Ru6TaMo5Ni4 in Fmm2 | MACE-MPA-0 (machine-learned potential) | transverse acoustic velocity vT in polycrystalline form: 2.900 km/s | θD from the mean sound velocity: 402.9 K
IrTiGe(11-20) in P-6m2, 10.6 Å thick film | HSEsol | density of states N(E) averaged over approximately EF ± 0.2 eV: 0.673 states/eV per atom
NiPd2(110) in Immm, 10.8 Å thick film | DFT (r2SCAN) | work function Φ: 4.84 eV
SrCaMgAsSb in Cmc21 | TPSS | harmonic average of the effective mass of holes over crystal directions: 0.609 m_0
AlIr4, thin (100)-oriented layer, t_film ≈ 9 Å, surface ∥ parent {310}_cubic, outermost Ir → Co | DFT (r2SCAN) | magnetic moment: 0.29 μB/atom
Sn2GeS2Se4, 2D sheet | DFT (LDA) | ionization potential (IP): 6.12 eV
Hf3Sb in I-4 | DFT-PBEsol | density of states N(E) averaged over approximately EF ± 0.4 eV: 0.706 states/eV per atom
Sn7Ge2Si7 in P2, antimony substitutional on tin (site 4 of 5), 1/14 substitution | DFT (r2SCAN) | unit-cell parameter a: 5.981 Å | lattice parameter b: 6.000 Å | lattice constant c: 11.87 Å | average distance from the impurity site to the 4 nearest atoms: 2.625 Å | change in average atomic volume: 0.430 %
BaN3Cl(010) in P21/m, 8.9 Å thick film | DFT (r2SCAN) | electron affinity χ: 1.37 eV
InAu4Sc2Mg in R-3m | hybrid DFT (HSE06) (remark: doubtful: it includes the strain energy of another functional's geometry) | enthalpy of formation: -0.73 eV/atom
Zn4Pd5Pt4(110) in I4/m, 13.7 Å thick film | hybrid DFT (HSE06) | density of states N(E) averaged over approximately EF ± 0.2 eV: 0.372 states/eV per atom
Al3Sc4N7 in Cm, neutral aluminum vacancy (site 1 of 3), supercell of 42 atoms | r2SCAN+D3(BJ)-ATM (remark: doubtful: the moment doesn't fit the electron count, so bands are partly filled on this k-mesh) | cell spin magnetic moment: 1.983 Bohr magnetons | largest atomic spin magnetic moment: 0.311 Bohr magnetons
Hf2S3Se in P21/m | r2SCAN+D3(BJ) | calculated minimum direct energy gap: 1.192 eV
PtSSe in P-3m1, indium substitutional on platinum, 1/8 substitution | rSCAN | density of states N(E) averaged over approximately EF ± 0.4 eV: 0.208 states/eV per atom
kesterite-type copper zinc germanium sulfide, silver substitutional on germanium, 1/5 substitution | r2SCAN-L | calculated largest eigenvalue gap in the neighborhood of the Fermi level: 0.698 eV | calculated energy gap between occupied and unoccupied states: 0.000 eV [measured: undoped Cu2ZnGeS4 (kesterite, I-4): band gap = 1.85 eV (direct)]
NiY2Ge(010) in P21/m, 8.2 Å thick film | r2SCAN+rVV10 | surface energy σ: 1.56 J m⁻²
NaCs7Te8 in Cm | DFT-PBEsol | harmonic average of the effective mass of holes over crystal directions: 0.574 m_0 | energy of mixing ΔE_mix (reference states: NaTe and CsTe, both in space group Pbam): 17.27 meV/atom
Al9Y2Ca in R-3m, lutetium substitutional on yttrium, 1/8 substitution | DFT (r2SCAN) | density of states N(E) averaged over approximately EF ± 0.4 eV: 0.421 states/eV per atom
Ni9PtCo2Fe4 in Pmmm | r2SCAN+rVV10 | enthalpy of formation: -0.14 eV/atom
Sn4CuCo in P4/mmm, manganese substitutional on copper, 1/4 substitution | r2SCAN+rVV10 (remark: doubtful) | energy of substitution: -0.11 eV
La2Pt4CuSi3 in C222, Zn substituting for Pt (site 1 of 3), 1 in 12 | DFT (r2SCAN) | density of states N(E) averaged over approximately EF ± 0.4 eV: 0.440 states/eV per atom
Nb2PdS2Se4 in C2/m, 2D sheet, number of layers: 1 | r2SCAN+rVV10 | calculated energy gap: 0.00 eV
Cu2Ni3Y in P6/mmm, manganese substitutional on nickel, 1/18 substitution | PET-OMat-S (machine-learned potential) | energy of substitution: 0.40 eV
Ga4Te2SeS in Pm | PET-MAD-S 1.6+D3(BJ) (machine-learned potential) | shear modulus (VRH average): 14.61 GPa | E_VRH: 37.57 GPa | frequency of the highest optical mode at Γ in the computed cell: 322.8 1/cm | energy of mixing ΔE_mix (reference states: Ga2TeS and Ga2TeSe, both in space group P2/m): 3.947 meV/atom | Hill-averaged Poisson ratio: 0.286
aluminum niobate in F-43m, neutral niobium vacancy, supercell of 24 atoms | DFT (r2SCAN) | mean outward displacement of first-shell atoms from the defect site: -0.063 Å | displacement d_max of the most displaced host atom: 0.063 Å
Li2PbGeSe4 in I-42m, neutral Se-on-Pb antisite, 32-atom cell, from the pure elements | hybrid DFT (HSE06) (remark: doubtful: it includes the strain energy of another functional's geometry) | energy of formation: 2.34 eV
MgY3Ir3Zn2 in Amm2 | SG4 | calculated energy gap: 0.00 eV
Al2Se2Te in I41md | DFT (r2SCAN) | calculated energy gap: 2.92 eV
Ga4NiCo2Ir in R-3m | PET-OMat-S (machine-learned potential) | cell volume per atom: 12.8 A^3/atom
HMnNiO3 in Cmc21, neutral manganese vacancy, supercell of 24 atoms | GAM | cell spin magnetic moment: 3 Bohr magnetons | largest atomic spin magnetic moment: 3.044 Bohr magnetons
Hf3Zr3GaBi2 in P-62m | PET-OMAD-S (machine-learned potential) | shear modulus (VRH average): 49.82 GPa | E_VRH: 128.8 GPa | elastic stiffness c11: 171.3 GPa | elastic stiffness c12: 76.09 GPa | elastic stiffness c13: 77.19 GPa | elastic stiffness c33: 136.0 GPa
ZnHg3Se2Te2(11-20) in R3m, 8.8 Å thick film | r2SCAN+rVV10 (remark: doubtful: it includes the strain energy of another functional's geometry) | surface energy σ: 0.21 J m⁻²